Compound, Space group, Case, Method, Remark, Result
trigonal Sn3TeSe2, "P3m1, #156", -, HSE, without spin-orbit coupling, calculated energy gap 0.17 eV
rhombohedral ordered ScTe0.5S0.5, "R3m, #160", -, r²SCAN, -, K0 86 GPa
rhombohedral Y4Zr3TiO14, "R-3m, #166", -, "a learned potential, harmonic, on a structure that the potential relaxed and DFT didn't", -, "frequency of the softest zone-centre optic mode with a machine-learning interatomic potential (negative when imaginary) -48 1/cm; highest Γ-point phonon frequency without LO-TO splitting (machine-learning potential) 809 1/cm; minimum phonon frequency over cell-doubling q-points with a machine-learned interatomic potential (negative values denote imaginary frequencies) -47 1/cm; imaginary soft-mode frequency from an ML potential (most negative value, 0 if none) -48 1/cm; highest phonon frequency from a machine-learned interatomic potential 821 1/cm"
majindeite (Mg2Mo3O8), -, temperature: 300, r2SCAN+U, -, c-axis lattice thermal conductivity at room temperature from the Boltzmann transport equation with r2SCAN+U 11.78 W/(m·K); increase in κL for isotopically pure versus natural material at room temperature in r2SCAN+U 5.5 %
rhombohedral TaSi2P4, "R3m, #160", (0001) facet, r2SCAN+D4, -, work function φ 5.41 eV
orthorhombic TiWB4, "Immm, #71", -, time-dependent r2SCAN, -, main EELS peak energy (TDDFT) 25.1 eV
M'-type yttrium orthotantalate, -, -, G0W0@r2SCAN (with r2SCAN's spin-orbit coupling added), -, calculated spin-orbit-corrected G0W0 minimum direct gap 6.71 eV; lowest direct bandgap relative to the fundamental bandgap (one-shot GW with spin-orbit interaction) 0.44 eV
tetragonal La2MgO4, "P42/ncm, #138", -, "r2SCAN, of the electrons alone, at long wavelengths", -, optical anisotropy Δn 0.085; index of refraction (n) 2.109
rhombohedral Cs8In27Sb19, "R3, #146", -, r2SCAN+rVV10, -, mean atomic volume 34.8 Å³/atom
Fe2VAl, Fm-3m, -, DD-r2SCANH, -, calculated energy gap 0.38 eV
tetragonal MgZn2S3, "I-4m2, #119", -, r2SCAN+rVV10, -, E_form -1.18 eV/atom
LaGaAs2, Cmc21, -, r²SCAN, -, hydrostatic piezoelectric charge coefficient 3.3 pC/N; minimum principal piezoelectric strain coefficient for a field along the polar axis -0.2 pC/N; largest shear piezoelectric strain constant 3.3 pC/N; maximum thickness-shear electromechanical coupling coefficient k² 0.2 %
tetragonal HgTaO3, "I4122, #98", -, r²SCAN, -, mass density 9.40 g/cc; E_hull (compound itself excluded from the hull) -38 meV atom⁻¹; energy of cohesion 5.69 eV/atom
tetragonal Ca2CoMnN2, "P42/mnm, #136", -, r²SCAN, -, total magnetic moment per atom 0.00 μB/atom
hexagonal LaNb3O6, "P6322, #182", -, HSE, without LO-TO splitting, top zone-centre optical mode 723 1/cm
Tl2SiTe3, P21/c, temperature: 300, r2SCAN+rVV10, -, "max. principal κL (300 K, BTE, r2SCAN) 0.32 W/(m·K); κL (avg., isotopically pure, 300 K, r2SCAN-BTE) 0.28 W/(m·K); four-phonon contribution to the total scattering rate of heat-carrying phonons at room temperature (BTE, r2SCAN) 15.0 %; Λ50 at room temperature (phonon BTE, r2SCAN) 12.9 nm; a-axis lattice thermal conductivity at room temperature (r2SCAN, phonon BTE) 0.31 W/(m·K); lattice thermal cond. κ_latt ∥ b (T = 300 K, r2SCAN, Boltzmann eq.) 0.24 W/(m·K)"
tetragonal PbHfCl6, "P42/m, #84", -, HSE, -, calculated energy gap 4.54 eV
BeB2O4, R-3, temperature: 300, r²SCAN, -, "lattice thermal conductivity along the c axis at room temperature (BTE, r2SCAN) 125.34 W/(m·K)"
LuYO2(O2), Cm, -, r²SCAN, -, "a-axis lattice thermal conductivity at room temperature (r2SCAN, phonon BTE) 17.85 W/(m·K); lattice thermal cond. κ_latt ∥ b (T = 300 K, r2SCAN, Boltzmann eq.) 16.75 W/(m·K); lattice thermal conductivity along the c axis at room temperature (BTE, r2SCAN) 12.53 W/(m·K); Λ50 at room temperature (phonon BTE, r2SCAN) 55.5 nm; κL (avg., isotopically pure, 300 K, r2SCAN-BTE) 15.72 W/(m·K); four-phonon contribution to the total scattering rate of heat-carrying phonons at room temperature (BTE, r2SCAN) 2.7 %"
orthorhombic K4Sr3Bi(CO3)4SF3, "Pmm2, #25", -, HSE06 with spin-orbit coupling, -, HSE06 spin splitting at the conduction band minimum 2155 meV; valence-band-edge valley splitting calculated with HSE06 0.000 meV; difference between the minimum direct gap and the fundamental gap (HSE06+SOC) 0.14 eV
trigonal YAlTeO6, "P-31c, #163", -, r²SCAN, -, E_form -2.60 eV/atom
tetragonal ZnMnS2, "P-4m2, #115", -, HSE, -, E_form -1.08 eV/atom
K6NaGeVO8, P21, -, r²SCAN, -, "Debye sound velocity 2.49 km/s; maximum sound velocity over all directions 4.79 km/s; slowest speed of sound in any crystal direction 1.86 km/s; polycrystalline specific acoustic impedance ρv_L 11.2 MRayl; Cahill–Watson–Pohl κL,min at room temperature 0.65 W/(m·K)"
tetragonal manganese monoboride, "I41/amd, #141", (1 1 2) facet, r²SCAN, -, surface energy 2.44 J/m²
rutile-type cobalt(IV) oxide, -, -, r²SCAN, -, calculated energy gap 0.00 eV
orthorhombic NiVOSeBr, "Pmmn, #59", -, r²SCAN, -, mass density 4.97 g/cc; E_hull (compound itself excluded from the hull) 65 meV atom⁻¹; energy of cohesion 4.48 eV/atom; DOS(EF) 0.35 per eV per atom
tetragonal Rb2KBi3O9, "P4/mmm, #123", -, r²SCAN, -, r.m.s. velocity on the Fermi surface 2.63 10⁵ m/s; ωp (E ∥ a) 2.48 eV; Drude plasma frequency for E ∥ b 2.48 eV; unscreened plasma frequency along c 2.45 eV
rhombohedral K3NaMgC3N6, "R-3m, #166", temperature: 300, "Boltzmann equation in PET-MAD, on a structure that the potential relaxed and DFT didn't", -, "direction-averaged lattice thermal conductivity at room temperature from the phonon BTE with a machine-learning interatomic potential 1.66 W/(m·K); κph at room temperature along the most thermally conductive direction, from the BTE using a machine learning potential (MLP) 1.66 W/(m·K); smallest eigenvalue of κ_lat (ML potential, phonon BTE, T = 300 K) 1.65 W/(m·K); lattice thermal conductivity anisotropy ratio κ_max/κ_min at room temperature (BTE, machine-learned potential) 1.00; isotropic average of κl at room temperature in the absence of isotopic disorder (MLFF-based Boltzmann transport calculation) 1.66 W/(m·K); MLIP-BTE average phonon linewidth normalized by frequency at room temperature 6.46 %"
triclinic Mg3Ga8Se9S6, "P1, #1", -, r²SCAN, -, rigidity modulus 22 GPa; E-modulus 55 GPa
orthorhombic Mn2Co4GeSi, "Amm2, #38", -, r²SCAN, -, total magnetic moment per atom 1.25 μB/atom
monoclinic Hg3TeSe2, "Cc, #9", -, r2SCAN+rVV10, -, E_form -0.20 eV/atom
orthorhombic Sc3TaS7, "Cccm, #66", -, "a learned potential, at 300 K with vibrations, on a structure that the potential relaxed and DFT didn't", -, mean atomic volume at room temperature from a machine-learned force field with lattice vibrations 24.91 Å³/atom